Within hybrid DFT (HSE06), MgNiCl₄ in Imma, no. 74 is found to have a calculated energy band gap of 4.41 eV. Within DFT (r2SCAN), Ni6Sb in R-3m is found to have a mean Bader charge on nickel atoms of -0.06 e and a mean Bader charge on antimony atoms of 0.36 e. U₂PtC₂ in I4/mmm, no. 139 was studied in DFT (r2SCAN), where its per-atom electron population of the occupied U(6d) states equals 2.6, its per-atom electron population of the occupied U(5f) states equals 2.7, its centroid of the occupied U 5f PDOS (EF = 0) equals -1.15 eV, its per-atom electron population of the occupied Pt(5d) states equals 8.6, its centroid of the occupied Pt 5d PDOS (EF = 0) equals -4.14 eV and its per-atom electron population of the occupied C(2p) states equals 3.0. Sr₂Pd₅Pt₅ in Pmmm, no. 47 was studied in DFT (r2SCAN), where its plasma frequency ωp equals 4.39 eV, its root-mean-square Fermi velocity equals 4.59 ×10⁵ m/s, its ρλ equals 12.5 ×10⁻¹⁶ Ω m², its ωp,min equals 3.75 eV, its largest principal plasma frequency equals 4.85 eV and its resistivity–mean free path product along the best axis equals 9.15 ×10⁻¹⁶ Ω m². Within r²SCAN+rVV10, Pb₆S₅ in C2/m, no. 12 is found to have a ρ × λ (worst axis) of 317 ×10⁻¹⁶ Ω m². C₂₄H₃₄O₂S₂ in P1̄, no. 2 was studied in r²SCAN+rVV10, where its zz component of the O electric-field-gradient tensor in its principal axis system equals -17.2 ×10²¹ V/m², its oxygen electric field gradient (EFG) asymmetry parameter equals 0.17, its absolute value of the nuclear quadrupole coupling constant of oxygen equals 10.7 MHz, its max. NQR freq. (O) equals 3.18 MHz, its zz component of the S electric-field-gradient tensor in its principal axis system equals 15.8 ×10²¹ V/m² and its sulfur electric field gradient (EFG) asymmetry parameter equals 0.53. C12H11Br2NO4 in P-1 was studied in r²SCAN+rVV10 shifted to the HSE06 gap, where its direct-transition absorption onset at α = 1 × 10⁴ cm⁻¹ equals 4.34 eV, its calculated optical absorption onset relative to Eg equals 0.08 eV, its direct-transition absorption onset at α = 10 × 10⁴ cm⁻¹ equals 4.41 eV, its 589 nm absorption coefficient due to k-conserving transitions equals 0.00 per μm and its ideal solar conversion efficiency of a 0.5 micron thick PV cell without phonon-assisted absorption equals 0.0 %. Within r²SCAN shifted to the HSE06 gap, NaAmMo2O8 in I-4 is found to have a no(589 nm) of 2.09 and an index of refraction along c at a wavelength of 589 nm of 2.03. C₁₄H₁₄MnN₄O₄ in Iba2, no. 45 was studied in r²SCAN+rVV10, where its mean Mn spin moment together with the spin it induces in its surroundings equals 5 Bohr magnetons. Within DFT (r2SCAN), Sc₄MgAg in P4/mmm, no. 123 is found to have an Ag magnetic moment of 0.03 Bohr magnetons. Ge(SO₄)₂·2H₂O in P2₁/c, no. 14 was studied in r²SCAN+rVV10, where its absolute value of the nuclear quadrupole coupling constant of sulfur equals 8.32 MHz and its max. NQR freq. (S) equals 4.35 MHz. LaRhGe₂ in Cmcm, no. 63 was studied in DFT (r2SCAN), where its per-atom electron population of the occupied Ge(4s) states equals 1.4, its centroid of the occupied Ge 4s PDOS (EF = 0) equals -8.84 eV, its per-atom electron population of the occupied Ge(4p) states equals 2.7 and its centroid of the occupied Ge 4p PDOS (EF = 0) equals -3.01 eV. Cd₄BeTe₅ in I4̄, no. 82 was studied in r²SCAN+rVV10 shifted to the HSE06 gap, where its calculated optical absorption onset relative to Eg equals 0.04 eV, its direct-transition absorption onset at α = 10 × 10⁴ cm⁻¹ equals 3.06 eV, its 589 nm absorption coefficient due to k-conserving transitions equals 2.1 per μm and its ideal solar conversion efficiency of a 0.5 micron thick PV cell without phonon-assisted absorption equals 21.4 %. Within r²SCAN with spin–orbit coupling, VCo2Ni in P4/mmm is found to have a magnetocrystalline anisotropy coefficient of -0.42 MJ/m³, a magnetic anisotropy energy (MAE) of -0.038 meV per magnetic atom and a spin magnetization of 0.24 T. Within hybrid DFT (HSE06), BaBi₂F₁₂ in P1̄, no. 2 is found to have a calculated energy band gap of 4.84 eV. Within DFT (r2SCAN), LaAg9Zn3 in C2/m is found to have an Im ε_inter at ħω = 3 eV of 5.6 and an Im ε_inter at ħω = 5 eV of 5.0. Within r²SCAN+U, ScAlV₂O₆ in P1, no. 1 is found to have an effective mass of holes at an angle of 17° to [011̄] of 4.3 m_e, a hole band mass in a direction inclined at 24° to [100] of 5.8 m_e and an effective mass of holes at an angle of 17° to [11̄1̄] of 12 m_e. Within DFT (r2SCAN), Hf₂In₃ in Fdd2, no. 43 is found to have an enthalpy of formation of -0.20 eV/atom. Y₂Mo₄Al₃C₃ i-MAX phase was studied in DFT (r2SCAN), where its mean Bader charge on yttrium atoms equals 1.63 e, its mean Bader charge on molybdenum atoms equals 0.48 e, its mean Bader charge on aluminum atoms equals -0.16 e and its mean Bader charge on carbon atoms equals -1.57 e. Within hybrid DFT (HSE06), K₃Fe₂(PO₄)₃ in C2/c, no. 15 is found to have a calculated minimum direct band gap of 3.82 eV. Within r²SCAN+rVV10, Rb₂PmSmTe₄ in P2/m, no. 10 is found to have a volume of 38.1 Å^3/atom. Within DFT (r2SCAN), LaVB₄ in P6/mmm, no. 191 is found to have an Im ε_inter at ħω = 3 eV of 13 and an Im ε_inter at ħω = 5 eV of 10. Within r²SCAN+rVV10, La3HfAs4 in Cmmm is found to have a lanthanum 5d density of states at the Fermi energy per eV per lanthanum atom of 0.32, a lanthanum 4f density of states at the Fermi energy per eV per lanthanum atom of 0.061, a hafnium 5d density of states at the Fermi energy per eV per hafnium atom of 0.48, an arsenic 4s density of states at the Fermi energy per eV per arsenic atom of 0.002 and an arsenic 4p density of states at the Fermi energy per eV per arsenic atom of 0.082. Ta2PtSe4S2 in C2/m was studied in r²SCAN+rVV10, where its per-atom electron population of the occupied Pt(5d) states equals 8.7, its centroid of the occupied Pt 5d PDOS (EF = 0) equals -3.39 eV, its per-atom electron population of the occupied Ta(5d) states equals 3.7, its per-atom electron population of the occupied Se(4p) states equals 4.3, its centroid of the occupied Se 4p PDOS (EF = 0) equals -3.53 eV and its per-atom electron population of the occupied S(3p) states equals 4.5. Pd₂PtAgAu₄ in P4/mmm, no. 123 was studied in DFT (r2SCAN) (remark: metallic, and in good metals electrons carry most of the heat), where its K/G equals 4.68, its longitudinal wave speed cL equals 3.61 km s⁻¹, its shear sound velocity equals 1.47 km s⁻¹, its average acoustic velocity equals 1.66 km s⁻¹, its Debye temperature θD equals 195 K and its amorphous limit of the lattice thermal conductivity equals 0.56 W/m-K. Within DFT (r2SCAN), Ti5Pt3O in P63/mcm is found to have a zz component of the O electric-field-gradient tensor in its principal axis system of -3.26 ×10²¹ V/m², an oxygen electric field gradient (EFG) asymmetry parameter of 0.00, an absolute value of the nuclear quadrupole coupling constant of oxygen of 2.02 MHz and a max. NQR freq. (O) of 0.605 MHz. Within DFT (r2SCAN), BaPt₂SnSb in P2₁/m, no. 11 is found to have a bare intraband plasma frequency ħω_p of 3.83 eV, a smallest eigenvalue of the unscreened plasma frequency tensor of 2.11 eV, a lowest plasmon energy ħω_pl of 12.08 eV, a plasmonic figure of merit −ε′/ε″ at 633 nm of 0.52, an opaque-surface solar absorptance α_sol of 42 % and a luminous transmittance T_lum for a 10 nm thin film of 36 %. Within r²SCAN+U, Mo₂O₂(PO₄)(P₂O₇) in P1̄, no. 2 is found to have a valence-band separation Ev1 − Ev2 within the VBM spin channel of 0.32 eV and an absolute VBM↑–VBM↓ separation of 1.21 eV. Within DFT (r2SCAN), V₄P₂N in Pbam, no. 55 is found to have a ρ × λ (worst axis) of 19.8 ×10⁻¹⁶ Ω m². Within DFT (r2SCAN), CoPd₄Pt₃ in C2/m, no. 12 is found to have a nearest-neighbour bond length d(Co–Pd) of 2.68 Å, a nearest-neighbour bond length d(Pd–Pt) of 2.70 Å and a smallest platinum–platinum separation d_min of 2.73 Å. Within DFT (r2SCAN), HfSi₂ in P6₂22, no. 180 is found to have an average imaginary part of the interband relative permittivity (800–2500 nm) of 25. Au2GaAlSe4 in I-4 was studied in r²SCAN+rVV10, where its mh (∥ ab) equals 0.79 m_e and its hole mass parallel to the c-axis equals 0.20 m_e.